Within DFT-PBEsol, the (110) surface of Heusler MnCo2Si in Fm-3m (5.9 Å film) is found to have a γ_surf of 2.48 J/m^2.

Within DFT-PBE, NiAs-type vanadium phosphide(101̄0) surface (5.4 Å thin film) is found to have a γ_surf of 1.58 J/m^2.

ordered Sc₀.₅Ga₀.₅N(112̄0) surface in P3m1, No. 156 (8.4 Å thin film) was studied in PET-OMat-S (machine-learned potential), where its γ_surf equals 1.30 J/m^2.

The (010) surface of NiCu₅ intermetallic in C2/m, No. 12 (7.2 Å thin film) was studied in DFT (r2SCAN) (remark: doubtful: it includes the strain energy of another functional's geometry), where its γ_surf equals 1.86 J/m^2.

Within PET-MAD-S 1.6 (machine-learned potential), the (001) surface of RuRh intermetallic in C2/m, No. 12 (9.2 Å thin film) is found to have a γ_surf of 2.70 J/m^2.

Within PET-MAD-S 1.6+D3(BJ) (machine-learned potential), the (001) surface of Na₄ZnCdS₄ (sodium zinc cadmium sulfide) in I222, No. 23 (5.4 Å thin film) is found to have a γ_surf of 0.45 J/m^2.

Within DFT-PBEsol, 2H-aluminum phosphide(101̄0) surface (10.1 Å thin film) is found to have a γ_surf of 0.90 J/m^2.

Within DFT (r2SCAN), the (112̄0) surface of TiNbInC (titanium niobium indium carbide) in P6̄m2, No. 187 (6.3 Å thin film) (remark: doubtful: it includes the strain energy of another functional's geometry) is found to have a γ_surf of 2.27 J/m^2.

The (010) surface of RbK₅Cl₆ (rubidium potassium chloride) in C2/m, No. 12 (6.7 Å thin film) was studied in DFT-PBEsol, where its γ_surf equals 0.29 J/m^2.

Within DFT (r2SCAN), the (100) surface of GaInAlN3 in C2/m (15.0 Å film) (remark: doubtful: it includes the strain energy of another functional's geometry) is found to have a γ_surf of 2.32 J/m^2.

The (001) surface of WMo₂ intermetallic in I4/mmm, No. 139 (4.7 Å thin film) was studied in DFT-PBE (remark: doubtful: it includes the strain energy of another functional's geometry), where its γ_surf equals 3.36 J/m^2.

The (110) surface of Co2CrSi in Fm-3m (6.0 Å film) was studied in PET-OMat-S (machine-learned potential), where its γ_surf equals 2.05 J/m^2.

Within vdW-DF, hexagonal close-packed technetium(101̄0) surface (11.8 Å thin film) is found to have a γ_surf of 2.47 J/m^2.

Within DFT (r2SCAN), rutile titanium dioxide(100) surface (9.2 Å thin film) is found to have a γ_surf of 0.91 J/m^2. In experiments on TiO2 (rutile, P42/mnm), the mean surface energy is 2.2 J/m² (surface enthalpy).

Within revPBE, O3-LiMoO₂(112̄0) surface (8.3 Å thin film) (remark: doubtful: it includes the strain energy of another functional's geometry) is found to have a γ_surf of 1.38 J/m^2.

The (010) surface of TiTaO4 in Cmmm (13.5 Å film) was studied in SevenNet-l3i5 (machine-learned potential), where its γ_surf equals 0.52 J/m^2.